DFT results

At the DFT-r2SCAN level, germanium on the gallium sublattice at the Ga-core 90° Shockley partial dislocation in gallium arsenide (GaAs) in F-43m, No. 216 (Burgers vector 1/6⟨112⟩, line along ⟨110⟩, glide plane (111), core structure: glide set, with the double-period reconstruction, one defect per 16.0 Å of line) shows a distance from Ge to its nearest atom (at the core, charge +1) of 2.45 Å, a Löwdin charge of Ge (at the core, charge +1) of 0.15 e, a distance of its best site from the core's centre (charge +1) of 3.0 Å and an excess Voronoi volume of its best site in the clean core (charge +1) of 2.7 %.